DFT results

r²SCAN run on amorphous InGaZnO4 of low density (4.75 g/cm³), In atom (bonded to 6 O; to 5 O without the defect; 3.99 Å from the defect) at interstitial H (charge -1; as H on metal; nearest metals Zn at 1.7 Å, In at 2.2 Å, In at 2.2 Å, Ga at 2.9 Å and In at 3.3 Å) (remark: not checked against measurements; a learned potential made the glass; usually not the lowest form at this charge; includes a lasting rearrangement of the glass; without the cell's charged background, about 0.2 eV higher per unit of positive charge; with the core hole its sign may differ) finished: initial-state In 1s core-level binding energy shift relative to the In average in the defect-free film = -0.15 eV, initial-state ΔBE(In 1s) vs. the same atom without the defect = -0.31 eV